LiIn [Pm-3m] by anisotropic Eliashberg theory in PBEsol → anisotropic Eliashberg T_c 1.9 K
CaPd2P2 [I4/mmm] by anisotropic Eliashberg theory in PBEsol → anisotropic Eliashberg T_c 0.6 K; vs lab value: superconducting temperature = 1 K (ThCr2Si2 type)
TiBeB [P-6m2] by anisotropic Eliashberg theory in PBEsol → anisotropic Eliashberg T_c 0.1 K
Nb3N4 [P-6m2] by anisotropic Eliashberg theory in PBEsol → anisotropic Eliashberg T_c 8.3 K
ZrBeZn [P63mc] by anisotropic Eliashberg theory in PBEsol → anisotropic Eliashberg T_c 0.0 K
YbIrIn5 [P4/mmm] by anisotropic Eliashberg theory in PBEsol → anisotropic Eliashberg T_c 0.0 K
LiGa2Ge2 [P3m1] by anisotropic Eliashberg theory in PBEsol → anisotropic Eliashberg T_c 1.0 K
LiBeGe [F-43m] by anisotropic Eliashberg theory in PBEsol → anisotropic Eliashberg T_c 2.9 K
ThSbSe [P4/nmm] by anisotropic Eliashberg theory in PBEsol → anisotropic Eliashberg T_c 0.0 K
Ti3Si [Pm-3n] by anisotropic Eliashberg theory in PBEsol → anisotropic Eliashberg T_c 19.2 K
Hf6CoIn2 [P-62m] by anisotropic Eliashberg theory in PBEsol → anisotropic Eliashberg T_c 5.4 K
YbSi2 [P6/mmm] by anisotropic Eliashberg theory in PBEsol → anisotropic Eliashberg T_c 0.0 K